DFT results

Formula, Space group, System, Theory, Remark, Result
yttrium tetraboride, P4/mbm, -, optB88-vdW, -, electronic DOS in a window of about ±0.4 eV centered on the Fermi energy 0.112 states/eV per atom
Ru2CoNi, P-6m2, "(11-20)-oriented surface, 7.8 Å thin film", HSE, doubtful, work function 4.1 eV
TaSi, P213, "(001) surface, 7.5 Å film", HSE, doubtful: it includes the strain energy of another functional's geometry, surface formation energy 2.4 J/m^2
SrGe2P2, R-3m, -, HSE, doubtful: it includes the strain energy of another functional's geometry, formation enthalpy -0.4 eV atom⁻¹
Y5SnSe4, I4/m, "(100)-oriented surface, 18.3 Å thin film", HSE, -, theoretical bandgap 0.0 eV
MgBe2Se3, Cc, "S_Se (next to 3 Be and 1 Mg), S doping level: 4.17%", HSE, doubtful: the cell may not be fully relaxed, theoretical largest energy gap near the Fermi level 3.527 eV; theoretical energy separation between the highest filled and lowest empty states 3.527 eV
Co4Pd, P-3m1, -, PET-OMat-S (machine-learned potential), -, cell volume per atom 12 Å³ per atom
L12 Ni3Fe, Pm-3m, "Re substituting for Fe, 1 in 8", mBEEF, -, electronic DOS in a window of about ±0.4 eV centered on the Fermi energy 0.662 states/eV per atom; near-E_F spin polarization -44.78 %; total spin magnetic moment of the cell 38.44 μB; largest local magnetic moment (spin contribution) 3.249 μB
In3Se2, R-3m, "(10-11)-oriented surface, 10.5 Å thin film", r²SCAN, -, electronic DOS in a window of about ±0.2 eV centered on the Fermi energy 0.230 states/eV per atom
Pb5Se4Te, I4/mmm, "(110)-oriented surface, 12.4 Å thin film", BEEF-vdW, -, theoretical bandgap 1.0 eV
HfZr3Sb2As2, P3m1, "Vac_Zr[0] (site 3 of 3), 32 atoms/cell", GGA-PBEsol, -, electronic DOS in a window of about ±0.4 eV centered on the Fermi energy 0.449 states/eV per atom
PtPdAg14, Amm2, "neutral Ag vacancy (site 5 of 7), 32-atom cell, from the pure elements", r2SCAN+D3(BJ)-ATM, doubtful: it includes the strain energy of another functional's geometry, defect formation energy 1.3 eV